DFT results

crystal & space group & case & method & remark & result \\
\hline
Rb4IrO4 & I4/m & - & MACE-MPA-0 (machine-learned potential) & not the ground state; without LO-TO splitting & highest phonon wavenumber at q = 0 (without LO–TO splitting) 618 cm⁻¹ \\
Mo5Ag2 & I4/mmm & Zn substituting for Ag, 25% Zn & r2SCAN & - & a-axis lattice constant 3.149 Å; average distance from the impurity site to the 14 nearest atoms 2.964 Å; lattice volume change on a per-atom basis -1.264 % \\
Zr5In & Cmmm & (010) surface, 6.8 Å film & HSE06 & doubtful: it includes the strain energy of another functional's geometry & γ_surf 1.88 J/m^2 \\
(010)-oriented CaScNi2Al4 surface & Amm2 & 8.0-Å-thick slab & PBEsol & - & vacuum work function 4.01 eV \\
ordered GaAs0.375Sb0.625 & P1 & substitutional Sn on the Sb site (Sn_Sb) (site 5 of 5), site fraction 1/10 & HSE06 & - & N(E) within ~0.4 eV of EF 0.101 states/eV per atom \\
Pd7Au2 & C2/m & - & optB86b-vdW & - & calculated Eg 0.00 eV \\
(10-11)-oriented Hf4C3 surface & R-3m & 8.5-Å-thick slab & N12 & - & vacuum work function 3.96 eV \\
Sr2MgAg3Bi4 & P-4m2 & neutral Mg interstitial, 30-atom cell & PBEsol & - & N(E) within ~0.4 eV of EF 0.326 states/eV per atom \\
UPdSn & P63/mmc & neutral Pd vacancy, 36-atom cell, from the pure elements & MACE-MPA-0 (machine-learned potential) & - & ΔEf 1.79 eV \\
V5RuGe2 & P-4m2 & substitutional Fe on the Ru site (Fe_Ru), site fraction 1/4 & MACE-MPA-0 (machine-learned potential) & - & substitutional energy 0.37 eV \\
Zr3NbSi4C8 & Pm & - & HISS & - & N(E) within ~0.4 eV of EF 0.171 states/eV per atom \\
Zr3S & I-4 & - & PET-OMat-S (machine-learned potential) & without LO-TO splitting & highest phonon wavenumber at q = 0 (without LO–TO splitting) 282 cm⁻¹ \\
HfIr2In & I4/mmm & - & HSE06 & - & N(E) within ~0.2 eV of EF 0.182 states/eV per atom; average vF 10.65 10⁵ m/s \\
B2 PdAl & - & - & AM05 & - & N(E) within ~0.4 eV of EF 0.323 states/eV per atom \\
MgAgCu2 & I-4m2 & (100) surface, 9.6 Å film & MGGAC & - & N(E) within ~0.2 eV of EF 0.382 states/eV per atom \\
(100)-oriented HfAuN surface & I4/mmm & 3.9-Å-thick slab & r2SCAN & - & electron affinity (EA) 3.94 eV \\
Y6N5F & C2/m & (010) surface, 15.5 Å film & PBEsol & - & vacuum work function 2.95 eV \\
ordered Zr0.5Ti0.5MoSi2 & Pmm2 & - & PBEsol & - & N(E) within ~0.4 eV of EF 0.635 states/eV per atom \\
(110)-oriented Y4ScAg5 surface & P4/mmm & 9.9-Å-thick slab & r2SCAN & - & avg. NN distance rNN 2.957 Å; distance between the top and bottom atomic planes of the slab 7.748 Å; min. internuclear distance 2.817 Å \\
Cd2HgTe3 & - & slab cut parallel to the (010) plane, t_film ≈ 14 Å, surface ∥ parent {110}_cubic & HISS & - & ionization potential 5.71 eV \\
(100)-oriented La3Pd surface & Pnma & 7.2-Å-thick slab & PBEsol & - & N(E) within ~0.2 eV of EF 1.290 states/eV per atom \\
(010)-oriented Cs2SrZn2Se4 surface & C2/m & 4.2-Å-thick slab & WC & - & electron affinity (EA) 2.48 eV \\
Mg3Zn2In & - & slab cut parallel to the (110) plane, approximately 9 Å thick, indexed in the unit cell of the ordered structure & PBEsol & doubtful & N(E) within ~0.2 eV of EF 0.475 states/eV per atom \\
B2 PdCu & - & substitutional Be on the Cu site (Be_Cu), site fraction 1/16 & rMS-RPBEl & - & N(E) within ~0.4 eV of EF 0.911 states/eV per atom \\